Simulation summary

r2SCAN+rVV10 run on U2O3Br4 (C2/m, monoclinic) finished: energy separation to the next valence band of the same spin = 0.00 eV
r2SCAN+rVV10 run on GdGePO (R-3m) finished: energy separation to the next valence band of the same spin = 1.43 eV
r2SCAN+U run on barium samarium nickel oxide (BaSm2NiO5) (Immm, orthorhombic) finished: energy separation to the next valence band of the same spin = 0.27 eV
r2SCAN+U run on BiFe(AsO4)2 (I-4m2, tetragonal) finished: energy separation to the next valence band of the same spin = 0.93 eV
r²SCAN run on GdCu2O4 (C2/c) finished: energy separation to the next valence band of the same spin = 0.80 eV
r2SCAN+U run on ZnFe3(P2O7)2 (P21/c, monoclinic) finished: energy separation to the next valence band of the same spin = 0.00 eV, energy distance to the opposite-spin VBM = 0.86 eV
r2SCAN+U+rVV10 run on rubidium sodium cobalt bromide (RbNaCoBr4) (P21/m, monoclinic) finished: energy separation to the next valence band of the same spin = 0.00 eV
r²SCAN run on barium cerium silver sulfide (Ba2CeAg5S6) (C2/m, monoclinic) finished: energy separation to the next valence band of the same spin = 0.91 eV, energy distance to the opposite-spin VBM = 0.94 eV
r2SCAN+rVV10 run on sodium silver uranium selenide (Na2AgU2Se6) (C2/m, monoclinic) finished: energy separation to the next valence band of the same spin = 0.57 eV
r²SCAN run on lead aluminum osmium oxide (PbAlOsO6) (P312, trigonal) finished: energy separation to the next valence band of the same spin = 0.45 eV
r²SCAN run on lithium osmium oxide (Li3OsO4) (P2/c, monoclinic) finished: energy separation to the next valence band of the same spin = 0.00 eV
r2SCAN+U run on LaCe2UO8 (Pmmm) finished: energy separation to the next valence band of the same spin = 1.19 eV
r2SCAN+U run on Na2NiZr(P2O7)2 (P1, triclinic) finished: energy separation to the next valence band of the same spin = 0.06 eV
r2SCAN+U+rVV10 run on Ti2I3Br3 (Pm, monoclinic) finished: energy separation to the next valence band of the same spin = 0.00 eV
r2SCAN+U run on barium manganese titanium oxide (Ba2MnTiO6) (R-3m, rhombohedral) finished: energy separation to the next valence band of the same spin = 0.08 eV
r2SCAN+U run on Sr2ZrVO6 (P-1) finished: energy separation to the next valence band of the same spin = 0.00 eV
r2SCAN+U run on Ba3SrFe2O9 (P-3m1) finished: energy separation to the next valence band of the same spin = 0.00 eV
r2SCAN+U run on lithium iron aluminum fluoride (LiFeAlF6) (P42nm, tetragonal) finished: energy separation to the next valence band of the same spin = 0.00 eV, energy distance to the opposite-spin VBM = 1.86 eV
r2SCAN+rVV10 run on RbAgNpTe3 (Cmcm) finished: energy separation to the next valence band of the same spin = 0.00 eV
r2SCAN+U run on KU(BO3)2 (R-3, rhombohedral) finished: energy separation to the next valence band of the same spin = 0.78 eV, energy distance to the opposite-spin VBM = 0.83 eV
r2SCAN+U run on potassium strontium chromium fluoride (KSr2Cr2F11) (I4/mmm, tetragonal) finished: energy separation to the next valence band of the same spin = 0.00 eV
r2SCAN+U+rVV10 run on CsNiMnCl6 (C2) finished: energy separation to the next valence band of the same spin = 0.32 eV
r2SCAN+rVV10 run on CuSe4S2Br2 (P-1, triclinic) finished: energy separation to the next valence band of the same spin = 0.01 eV
r²SCAN run on sodium technetium fluoride (NaTcF5) (C2/c, monoclinic) finished: energy separation to the next valence band of the same spin = 0.44 eV
r2SCAN+U run on copper nickel fluoride (Cu2NiF8) (P21/c, monoclinic) finished: energy separation to the next valence band of the same spin = 0.01 eV
r2SCAN+U run on ferric phosphate (C2221, orthorhombic) finished: energy separation to the next valence band of the same spin = 0.11 eV
r2SCAN+U run on lithium titanium oxide (LiTiO2) (Fddd, orthorhombic) finished: energy separation to the next valence band of the same spin = 0.34 eV
r2SCAN+rVV10 run on C13H14Cl2CoN2 (Imm2, orthorhombic) finished: energy separation to the next valence band of the same spin = 0.09 eV
r2SCAN+U+rVV10 run on molybdenum(V) oxybromide (P21/c, monoclinic) finished: energy separation to the next valence band of the same spin = 0.00 eV
r²SCAN run on francium rubidium europium fluoride (Fr2RbEuF6) (Fm-3m, cubic) finished: energy separation to the next valence band of the same spin = 0.00 eV, energy distance to the opposite-spin VBM = 2.01 eV
r2SCAN+U run on Cs2Mn(CO3)2 (R-3m, rhombohedral) finished: energy separation to the next valence band of the same spin = 0.06 eV
r2SCAN+U run on AgW(PO4)2 (C2/m, monoclinic) finished: energy separation to the next valence band of the same spin = 0.11 eV